DFT results

InGa2SbAs2 (space group Cm)
functional: LDA
formation energy: -0.21 eV/atom

BaMnN3 (space group Cmcm)
functional: LDA
remark: doubtful: the average over energy may be far from the value at the Fermi level itself, and can even change the other way
density of states within about 0.2 eV of the Fermi level: 0.477 states/eV per atom

ErSc3In2N6 (space group P3m1)
functional: r2SCAN
volume: 12.3 Å³/atom

TaMo3Se7Te (space group P3m1)
functional: optB88-vdW
density of states within about 0.4 eV of the Fermi level: 0.261 states/eV per atom

BaSrSn2S4 (space group P2/m)
functional: PET-OMat-S (machine-learned potential)
bulk modulus: 50 GPa

Rb2ZnGeTe4 (space group I-42m)
functional: LDA
remark: without LO-TO splitting
highest zone-center phonon frequency: 228 cm-1

HfV2Rh9 (space group P-3m1)
functional: r2SCAN
density of states within about 0.4 eV of the Fermi level: 0.672 states/eV per atom
highest zone-centre vibration of the computed cell: 267.1 cm⁻¹
energy of mixing from VRh3 and HfRh3 in the Pm-3m structure: 8.368 meV/atom

LaRhGe3 (space group Fmm2)
functional: PBEsol
volume: 19.4 Å³/atom

GaAl2As2Sb (space group I-4m2)
functional: PBEsol
calculated band gap: 0.88 eV

AgCuCdGeSe4 (space group I-4)
functional: PBEsol
lowest optical phonon at the zone centre (negative if imaginary): 32.69 cm⁻¹

SrHg2In2 (space group I4/mmm)
functional: PBEsol
remark: without LO-TO splitting
highest zone-center phonon frequency: 129 cm-1

MgPd2Ga (space group P4/mmm)
functional: r2SCAN
resistivity times mean free path, ρλ (along c): 9.252 10⁻¹⁶ Ω m²